DFT results

hexagonal PtTi6Sb2 (P-62m) was studied in r2SCAN, where its bulk elastic modulus equals 134 GPa.
orthorhombic SnSc3N (Cmmm) was studied in r2SCAN, where its bulk elastic modulus equals 106 GPa.
orthorhombic Nb3C2 (Fddd) was studied in r2SCAN, where its bulk elastic modulus equals 236 GPa.
Within r2SCAN, YAgAu2Al2 (P-3m1) is found to have a bulk elastic modulus of 102 GPa.